First-principles data

A mercury-for-gallium substitution in Ga2MoO6 (gallium molybdenum oxide) in P4_2/mnm (sublattice concentration 1/8) was studied in DFT (PBE) (remark: doubtful), where its net magnetic moment of the simulation cell (spin only) equals 0.300 Bohr magnetons and its largest on-site spin moment equals 0.037 Bohr magnetons.
A phosphorus-for-oxygen substitution (site 3 of 3) in KLaTi2O6 (potassium lanthanum titanium oxide) in Amm2 (sublattice concentration 1/18) was studied in DFT (PBE), where its net magnetic moment of the simulation cell (spin only) equals 1 Bohr magnetons and its largest on-site spin moment equals 0.390 Bohr magnetons.
A nitrogen-for-oxygen substitution (site 2 of 6) in TaNbO5 (tantalum niobium oxide) in P2/m (sublattice concentration 1/20) was studied in r2SCAN meta-GGA, where its net magnetic moment of the simulation cell (spin only) equals 1 Bohr magnetons and its largest on-site spin moment equals 0.617 Bohr magnetons.
Within DFT (PBEsol), a neutral Si vacancy in TiGeSi2O8 in Immm (36-atom cell) (remark: doubtful: the moment doesn't fit the electron count, so bands are partly filled on this k-mesh) is found to have a net magnetic moment of the simulation cell (spin only) of 3.763 Bohr magnetons and a largest on-site spin moment of 0.532 Bohr magnetons.
Within DFT-LDA, an antimony-for-germanium substitution in a sheet of GeTiO3 (16.7% Sb doping) is found to have a net magnetic moment of the simulation cell (spin only) of 1 Bohr magnetons and a largest on-site spin moment of 0.149 Bohr magnetons.
A bismuth-for-iron substitution in FeAl2O4 (iron aluminum oxide) in Fd-3m (sublattice concentration 1/4) was studied in HSE03, where its net magnetic moment of the simulation cell (spin only) equals 3.079 Bohr magnetons and its largest on-site spin moment equals 3.309 Bohr magnetons.
An aluminum-for-tin substitution (site 2 of 2) in PbSn2C3 (lead tin carbide) in P3m1 (sublattice concentration 1/8) was studied in HSE03 (remark: doubtful), where its net magnetic moment of the simulation cell (spin only) equals 0.000 Bohr magnetons and its largest on-site spin moment equals 0.000 Bohr magnetons.
A neutral indium vacancy in Cu2InAlO4 (copper indium aluminum oxide) in R-3m (cell size N_atoms = 32) was studied in LDA+U, where its net magnetic moment of the simulation cell (spin only) equals 3 Bohr magnetons and its largest on-site spin moment equals 0.244 Bohr magnetons.
Cr substituting for La in KLaO2 in R-3m (1 in 7) was studied in PW91, where its net magnetic moment of the simulation cell (spin only) equals 3 Bohr magnetons and its largest on-site spin moment equals 2.676 Bohr magnetons.
Within PBEsol+D3(BJ), a neutral silver vacancy in delafossite AgAlO2 in R-3m (cell size N_atoms = 28) is found to have a net magnetic moment of the simulation cell (spin only) of 0.998 Bohr magnetons and a largest on-site spin moment of 0.094 Bohr magnetons.
Within PW91, Si6CN7 in P3 (well-separated dopants) (remark: doubtful: the moment doesn't fit the electron count, so bands are partly filled on this k-mesh) is found to have a net magnetic moment of the simulation cell (spin only) of 1.5 Bohr magnetons and a largest on-site spin moment of 0.585 Bohr magnetons.
A lead-for-antimony substitution in half-Heusler ZrCoSb in F-43m (sublattice concentration 1/8) was studied in r2SCAN meta-GGA (remark: doubtful: the moment doesn't fit the electron count, so bands are partly filled on this k-mesh), where its net magnetic moment of the simulation cell (spin only) equals 0.743 Bohr magnetons and its largest on-site spin moment equals 0.093 Bohr magnetons.
Within DFT-LDA, a neutral As vacancy in SrMn2As2 in P-3m1 (under -1.6% of biaxial strain in the (0001) plane (on the ordered crystal's own axes), 30-atom cell) is found to have a net magnetic moment of the simulation cell (spin only) of 0.063 Bohr magnetons and a largest on-site spin moment of 3.579 Bohr magnetons.
The neutral hydrogen interstitial in C in C2/m (cell size N_atoms = 36) was studied in SCC-DFTB+LJ (tight binding), where its net magnetic moment of the simulation cell (spin only) equals 1.013 Bohr magnetons and its largest on-site spin moment equals 0.878 Bohr magnetons.
Within PBE+D3(BJ), neutral antisite gallium on the tellurium sublattice (next to 3 Ga) in InGa3Te2Se2 in P3m1 (cell size N_atoms = 32) (remark: doubtful: the moment doesn't fit the electron count, so bands are partly filled on this k-mesh) is found to have a net magnetic moment of the simulation cell (spin only) of 0.708 Bohr magnetons and a largest on-site spin moment of 0.083 Bohr magnetons.
Ag substituting for Mg (site 2 of 2) in Mg4GeSnO8 in P3m1 (1 in 8) was studied in LAK, where its net magnetic moment of the simulation cell (spin only) equals 1 Bohr magnetons and its largest on-site spin moment equals 0.476 Bohr magnetons.
Within DFT (PBEsol), neutral antisite tellurium on the bismuth sublattice (next to 1 Se and 5 Te) in a sheet of Bi2Sb2SeTe5 (cell size N_atoms = 20) (remark: doubtful) is found to have a net magnetic moment of the simulation cell (spin only) of 0.101 Bohr magnetons and a largest on-site spin moment of 0.024 Bohr magnetons.
A neutral gallium vacancy in In2GaAlO6 (indium gallium aluminum oxide) in R3 (cell size N_atoms = 40) was studied in DFT (PBE), where its net magnetic moment of the simulation cell (spin only) equals 2.999 Bohr magnetons and its largest on-site spin moment equals 0.377 Bohr magnetons.
Within vdW-DF-C09, a phosphorus-for-sulfur substitution (next to 2 Sn and 1 Zr) in ZrSnS4 (zirconium tin sulfide) in P2/m (6.25% P doping) (remark: doubtful: the moment doesn't fit the electron count, so bands are partly filled on this k-mesh) is found to have a net magnetic moment of the simulation cell (spin only) of 0.767 Bohr magnetons and a largest on-site spin moment of 0.412 Bohr magnetons.
Within r2SCAN meta-GGA, a neutral native selenium interstitial in W3MoSe4Te4 in Cm (cell size N_atoms = 24) (remark: doubtful: the moment doesn't fit the electron count, so bands are partly filled on this k-mesh) is found to have a net magnetic moment of the simulation cell (spin only) of 1.874 Bohr magnetons and a largest on-site spin moment of 0.575 Bohr magnetons.
A neutral Cl vacancy in HfNCl in Pmmn (24-atom cell) was studied in DFT-LDA, where its net magnetic moment of the simulation cell (spin only) equals 0.983 Bohr magnetons and its largest on-site spin moment equals 0.321 Bohr magnetons.
A neutral arsenic vacancy (site 1 of 2) in Ga5P3As2 in Cm (cell size N_atoms = 30) was studied in PBEsol+D3(BJ) (remark: doubtful), where its net magnetic moment of the simulation cell (spin only) equals 0.000 Bohr magnetons and its largest on-site spin moment equals 0.000 Bohr magnetons.
Within DFT (PBEsol), a neutral Al-on-As antisite in InAlAsP in Pmm2 (32-atom cell) (remark: doubtful) is found to have a net magnetic moment of the simulation cell (spin only) of 0.217 Bohr magnetons and a largest on-site spin moment of 0.017 Bohr magnetons.
A neutral indium vacancy (next to 1 As and 3 Sb) in In4GaAs2Sb3 in Cm (cell size N_atoms = 30) was studied in DFT-LDA (remark: doubtful: the moment doesn't fit the electron count, so bands are partly filled on this k-mesh), where its net magnetic moment of the simulation cell (spin only) equals 0.552 Bohr magnetons and its largest on-site spin moment equals 0.137 Bohr magnetons.
A fluorine-for-oxygen substitution in TiO2 (titanium oxide) in P6_422 (16.7% F doping) was studied in PBEsol+U, where its net magnetic moment of the simulation cell (spin only) equals 1 Bohr magnetons and its largest on-site spin moment equals 0.486 Bohr magnetons.
Within HSE06 hybrid DFT, neutral antisite tellurium on the molybdenum sublattice in MoSTe in P-3m1 (+3% biaxial strain in the (0001) plane of the ordered structure, 24-atom supercell) (remark: doubtful: the moment doesn't fit the electron count, so bands are partly filled on this k-mesh) is found to have a net magnetic moment of the simulation cell (spin only) of 0.528 Bohr magnetons and a largest on-site spin moment of 0.067 Bohr magnetons.
Within PBE+D3(BJ), neutral antisite gallium on the phosphorus sublattice in zincblende GaP in F-43m (cell size N_atoms = 32) (remark: doubtful: the moment doesn't fit the electron count, so bands are partly filled on this k-mesh) is found to have a net magnetic moment of the simulation cell (spin only) of 0.888 Bohr magnetons and a largest on-site spin moment of 0.144 Bohr magnetons.
A gallium-for-zinc substitution (site 2 of 2) in Zn3P2S8 in P-4n2 (sublattice concentration 1/6) was studied in RPBE+D3 (remark: doubtful: the moment doesn't fit the electron count, so bands are partly filled on this k-mesh), where its net magnetic moment of the simulation cell (spin only) equals 0.700 Bohr magnetons and its largest on-site spin moment equals 0.173 Bohr magnetons.
Within LAK, a titanium-for-aluminum substitution (next to 1 As and 3 P) in GaAl3P2As2 in P1 (sublattice concentration 1/12) (remark: doubtful: the cell isn't fully relaxed) is found to have a net magnetic moment of the simulation cell (spin only) of 1 Bohr magnetons and a largest on-site spin moment of 0.876 Bohr magnetons.
A neutral native antimony interstitial in rosiaite-type SrSb2O6 (cell size N_atoms = 27) was studied in DFT (PBEsol) (remark: doubtful), where its net magnetic moment of the simulation cell (spin only) equals 0.001 Bohr magnetons and its largest on-site spin moment equals 0.000 Bohr magnetons.
Within DFT (PBEsol), the neutral fluorine interstitial in LuScSi2O7 in C2 (cell size N_atoms = 33) is found to have a net magnetic moment of the simulation cell (spin only) of 0.993 Bohr magnetons and a largest on-site spin moment of 0.111 Bohr magnetons.
N substituting for O in Mn3O4 in I41/amd (1 in 16) was studied in r2SCAN meta-GGA (remark: not the ground state), where its net magnetic moment of the simulation cell (spin only) equals 51 Bohr magnetons and its largest on-site spin moment equals 3.961 Bohr magnetons.